First-principles data

r2SCAN meta-GGA run on tetragonal AgGa3As2Se2 [P-4m2] (remark: signs depend on the cell's orientation) finished: piezo constant e15 = 0.02 C m⁻², piezo constant e31 = -0.03 C m⁻²
r²SCAN+rVV10 and r²SCAN run on BOS [P1] (remark: signs depend on the cell's orientation) finished: piezo constant e21 = -0.07 C m⁻², piezo constant e22 = 0.12 C m⁻², piezo constant e23 = -0.09 C m⁻², piezo constant e24 = 0.10 C m⁻², piezo constant e25 = 0.01 C m⁻², piezo constant e26 = 0.01 C m⁻²
r²SCAN and HSE06 run on melilite-type Ba2CuGe2O7 (remark: signs depend on the cell's orientation) finished: piezo constant e14 = 0.28 C m⁻², piezo constant e36 = -0.05 C m⁻²
r2SCAN meta-GGA run on triclinic ordered Hf0.25Zr0.75O2 [P1] (remark: signs depend on the cell's orientation) finished: piezo constant e21 = 1.78 C m⁻², piezo constant e22 = 1.43 C m⁻², piezo constant e23 = 1.90 C m⁻², piezo constant e24 = 0.04 C m⁻², piezo constant e25 = 0.03 C m⁻², piezo constant e26 = 0.19 C m⁻²
r2SCAN meta-GGA run on monoclinic Ca5(BO3)3F [Cm] (remark: signs depend on the cell's orientation) finished: piezo constant e11 = 0.30 C m⁻², piezo constant e12 = 0.30 C m⁻², piezo constant e13 = 0.03 C m⁻², piezo constant e15 = 0.33 C m⁻², piezo constant e24 = 0.20 C m⁻², piezo constant e26 = 0.34 C m⁻²
r2SCAN meta-GGA run on monoclinic AgB4O6F [C2] (remark: signs depend on the cell's orientation) finished: piezo constant e34 = -0.01 C m⁻², piezo constant e36 = 0.09 C m⁻²
r2SCAN meta-GGA run on tetragonal Ba2Cu2SeSF2 [P4mm] (remark: signs depend on the cell's orientation) finished: piezo constant e15 = 0.07 C m⁻², piezo constant e31 = 0.08 C m⁻², piezo constant e33 = 0.06 C m⁻²
r²SCAN+rVV10 and r²SCAN run on orthorhombic Mg2CdSeS2 [Cmc21] (remark: signs depend on the cell's orientation) finished: piezo constant e15 = -0.20 C m⁻², piezo constant e24 = -0.21 C m⁻², piezo constant e31 = -0.23 C m⁻², piezo constant e32 = -0.23 C m⁻², piezo constant e33 = 0.52 C m⁻²
r²SCAN+rVV10 and r²SCAN run on orthorhombic SrCaZnSbAs [Cmc21] (remark: signs depend on the cell's orientation) finished: piezo constant e15 = 0.06 C m⁻², piezo constant e24 = 0.43 C m⁻², piezo constant e31 = 0.10 C m⁻², piezo constant e32 = 0.78 C m⁻², piezo constant e33 = -0.65 C m⁻²
r²SCAN+rVV10 and r²SCAN run on tetragonal In2AlAs3 [I-4m2] (remark: signs depend on the cell's orientation) finished: piezo constant e15 = -0.05 C m⁻², piezo constant e31 = -0.04 C m⁻²
r2SCAN meta-GGA run on rhombohedral K3B6O10Br [R3m] (remark: signs depend on the cell's orientation) finished: piezo constant e15 = -0.08 C m⁻², piezo constant e22 = 0.03 C m⁻², piezo constant e31 = -0.08 C m⁻², piezo constant e33 = 0.26 C m⁻²
r²SCAN+U and HSE06 run on triclinic MgV5O10 [P1] (remark: signs depend on the cell's orientation) finished: piezo constant e21 = 0.37 C m⁻², piezo constant e22 = 0.64 C m⁻², piezo constant e23 = 0.33 C m⁻², piezo constant e24 = -0.17 C m⁻², piezo constant e25 = 0.02 C m⁻², piezo constant e26 = 0.21 C m⁻²
r²SCAN+rVV10 and r²SCAN run on triclinic Sb6O5F8 [P1] (remark: signs depend on the cell's orientation) finished: piezo constant e21 = 0.00 C m⁻², piezo constant e22 = -0.26 C m⁻², piezo constant e23 = -0.10 C m⁻², piezo constant e24 = -0.24 C m⁻², piezo constant e25 = -0.08 C m⁻², piezo constant e26 = -0.20 C m⁻²
r²SCAN+U and HSE06 run on tetragonal InGeMoO6 [P42nm] (remark: signs depend on the cell's orientation) finished: piezo constant e15 = 0.72 C m⁻², piezo constant e31 = -0.03 C m⁻², piezo constant e33 = -0.51 C m⁻²
r2SCAN meta-GGA run on monoclinic KNdP4O12 [P21] (remark: signs depend on the cell's orientation) finished: piezo constant e34 = 0.09 C m⁻², piezo constant e36 = 0.05 C m⁻²
r2SCAN meta-GGA run on 4H-ZnSe (remark: signs depend on the cell's orientation) finished: piezo constant e15 = -0.02 C m⁻², piezo constant e31 = -0.03 C m⁻², piezo constant e33 = 0.01 C m⁻²
r²SCAN+U and HSE06 run on CuCr4TiSe8 [F-43m] (remark: signs depend on the cell's orientation) finished: piezo constant e14 = 0.26 C m⁻²
r2SCAN meta-GGA run on orthorhombic CdBeSe2 [Pmc21] (remark: signs depend on the cell's orientation) finished: piezo constant e15 = -0.08 C m⁻², piezo constant e24 = -0.09 C m⁻², piezo constant e31 = -0.07 C m⁻², piezo constant e32 = -0.13 C m⁻², piezo constant e33 = 0.10 C m⁻²
r²SCAN+U and HSE06 run on tetragonal TmCrO4 [I4122] (remark: signs depend on the cell's orientation) finished: piezo constant e14 = 0.13 C m⁻²
r2SCAN meta-GGA run on CaMgNiH4 [P213] (remark: signs depend on the cell's orientation) finished: piezo constant e14 = -0.54 C m⁻²
r2SCAN meta-GGA run on Sc4Ti3O12 [P1] (remark: signs depend on the cell's orientation) finished: piezo constant e11 = -1.15 C m⁻², piezo constant e12 = -1.55 C m⁻², piezo constant e13 = -0.61 C m⁻², piezo constant e14 = 0.04 C m⁻², piezo constant e15 = 0.07 C m⁻², piezo constant e16 = 0.70 C m⁻²
r2SCAN meta-GGA run on triclinic Al11O15N [P1] (remark: signs depend on the cell's orientation) finished: piezo constant e11 = 0.02 C m⁻², piezo constant e12 = 0.01 C m⁻², piezo constant e13 = 0.02 C m⁻², piezo constant e14 = 0.02 C m⁻², piezo constant e15 = -0.03 C m⁻², piezo constant e16 = 0.17 C m⁻²
r2SCAN meta-GGA run on crawfordite (Na3Sr(CO3)(PO4)) (remark: signs depend on the cell's orientation) finished: piezo constant e14 = 0.06 C m⁻², piezo constant e16 = 0.22 C m⁻², piezo constant e21 = 0.07 C m⁻², piezo constant e22 = -0.05 C m⁻², piezo constant e23 = 0.51 C m⁻², piezo constant e25 = 0.44 C m⁻²
r²SCAN+U and HSE06 run on rhombohedral Co2PdRhO6 [R3] (remark: signs depend on the cell's orientation) finished: piezo constant e11 = -0.31 C m⁻², piezo constant e14 = -0.11 C m⁻², piezo constant e15 = -0.27 C m⁻², piezo constant e22 = -0.09 C m⁻², piezo constant e31 = -0.26 C m⁻², piezo constant e33 = 0.11 C m⁻²
r²SCAN+U and HSE06 run on BaCoTeO6 [C2] (remark: signs depend on the cell's orientation) finished: piezo constant e14 = 0.05 C m⁻², piezo constant e16 = -0.21 C m⁻², piezo constant e21 = -0.29 C m⁻², piezo constant e22 = 0.31 C m⁻², piezo constant e23 = 0.04 C m⁻², piezo constant e25 = 0.11 C m⁻²
r2SCAN meta-GGA run on cubic Ag3Sn2Ge3P6 [I-43m] (remark: signs depend on the cell's orientation) finished: piezo constant e14 = 0.00 C m⁻²
r2SCAN meta-GGA run on triclinic ZnAl2Se3S [P1] (remark: signs depend on the cell's orientation) finished: piezo constant e31 = 0.00 C m⁻², piezo constant e32 = -0.01 C m⁻², piezo constant e33 = 0.00 C m⁻², piezo constant e34 = 0.01 C m⁻², piezo constant e35 = -0.01 C m⁻², piezo constant e36 = -0.11 C m⁻²
r2SCAN meta-GGA run on monoclinic Ba2Si3O8 [P21] (remark: signs depend on the cell's orientation) finished: piezo constant e34 = -0.03 C m⁻², piezo constant e36 = 0.00 C m⁻²
r2SCAN meta-GGA run on monoclinic Mg2ZnO3 [Cc] (remark: signs depend on the cell's orientation) finished: piezo constant e31 = 0.45 C m⁻², piezo constant e32 = 0.45 C m⁻², piezo constant e33 = -0.88 C m⁻², piezo constant e35 = 0.01 C m⁻²
r²SCAN+U and HSE06 run on triclinic MgFeV(P2O7)2 [P1] (remark: signs depend on the cell's orientation) finished: piezo constant e11 = -0.09 C m⁻², piezo constant e12 = -0.05 C m⁻², piezo constant e13 = 0.04 C m⁻², piezo constant e14 = 0.12 C m⁻², piezo constant e15 = -0.01 C m⁻², piezo constant e16 = -0.02 C m⁻²
r2SCAN meta-GGA run on monoclinic ordered AgGaSe0.5S1.5 [C2] (remark: signs depend on the cell's orientation) finished: piezo constant e34 = 0.19 C m⁻², piezo constant e36 = 0.19 C m⁻²
r²SCAN+rVV10 and r²SCAN run on rhombohedral InSbTe3 [R3m] (remark: signs depend on the cell's orientation) finished: piezo constant e15 = 2.21 C m⁻², piezo constant e22 = 2.31 C m⁻², piezo constant e31 = 0.40 C m⁻², piezo constant e33 = 0.70 C m⁻²